With HSE06@PBE, we obtain for the (11-20) surface of anti-CdCl2-type Cs2O in R-3m (6.2 Å film) an E$_{vac}$ − E$_{CBM}$ of 1.36 eV. Experiment gives Cs2O (R-3m) an electron affinity of 0.6 eV (approximate). Calculations on a neutral O interstitial in Fe in I4/mmm (32-atom cell) with DFT (PBE) yield an electronic density of states near the Fermi level (within about 0.4 eV) of 1.261 states/eV per atom, a spin polarization near the Fermi level of 3.93 %, a total magnetization of the cell of 4.121 Bohr magnetons and a maximum local spin moment of 1.720 Bohr magnetons. With PET-OMat-S (machine-learned potential), we obtain for NaBiSSe in R3m an incompressibility of 38 GPa. With DFT (r2SCAN), we obtain for Zr substituting for La in hexagonal La2O3 in P-3m1 (1 in 12) an energy of substitution of 2.21 eV. Calculations on neutral C on the Ge site ($\mathrm{C_{Ge}}$) (next to 3 C) in Ge$_{3}$C in R3m (28-atom host supercell) with DFT (PBEsol) yield an electronic density of states near the Fermi level (within about 0.4 eV) of 0.266 states/eV per atom. Calculations on In3AlGa2N6 in P31m with DFT (PBEsol) yield an electron effective mass of 0.09 m₀. With SevenNet-0+D3(BJ) (machine-learned potential), we obtain for the Ga$_{2}$AlN$_{3}$ (11$\bar{2}$0) surface in P3m1 (thickness t = 7.9 Å) a surface energy σ of 2.21 J/m2. Calculations on neutral Zr on the Zn site ($\mathrm{Zr_{Zn}}$) in ZnZrO$_{3}$ in R3c (40-atom cell, μ$_{i}$ = μ$_{i}$(pure element)) with PET-OMat-S+D3(BJ) (machine-learned potential) yield a formation energy of -2.03 eV.